Simulation summary

Mn3P(0 0 1) [Cmcm, No. 63], film 8.6 angstroms in thickness
functional: r2SCAN+rVV10
remark: not the ground state
workfunction: 3.89 eV

As3Ba(1 1 0) [P2_1/c, No. 14], film 9.9 angstroms in thickness
functional: GGA-PBEsol
workfunction: 3.48 eV

AgAl2Cu2(1 0 0) [P4/mbm, No. 127], film 3.6 angstroms in thickness
functional: HSE
workfunction: 3.93 eV

Ni2P2U(1 0 0) [I4/mmm, No. 139], film 7.4 angstroms in thickness
functional: PBEsol+SOC
workfunction: 3.95 eV

Sr2Sn2Bi, (110) film, about 9 Å thick (on the ordered crystal's own axes), with In for the outermost Sn
functional: r²SCAN
workfunction: 3.06 eV

AsLaORh(1 0 0) [P4/nmm, No. 129], film 8.2 angstroms in thickness
functional: GGA-PBEsol
workfunction: 3.65 eV

AsPRh(0 0 1) [P2_1/c, No. 14], film 11.0 angstroms in thickness
functional: SCAN+rVV10
workfunction: 5.04 eV

AgAuBaMg2(1 0 0) [I4mm, No. 107], film 6.7 angstroms in thickness
functional: GGA-PBEsol
workfunction: 3.30 eV